First-principles data

[r2SCAN] Cd2CsAs4 (No. 139): net spin moment = 0.00 μB per atom
[r2SCAN+rVV10] BeLa3Cl3 (No. 221): net spin moment = 0.00 μB per atom
[optB86b-vdW] InMgAgBr6 (No. 146): net spin moment = 0.00 μB per atom
[r2SCANh] In3AsSe3 (No. 38): net spin moment = 0.00 μB per atom
[r2SCAN] CdNb6Sb (No. 200): net spin moment = 0.00 μB per atom
[r2SCAN+rVV10] TlPdCsAs2 (No. 63): net spin moment = 0.00 μB per atom
[r2SCAN] Na2S2 (No. 14): net spin moment = 0.00 μB per atom
[r2SCAN+rVV10] fluorite-type RhH2: net spin moment = 0.00 μB per atom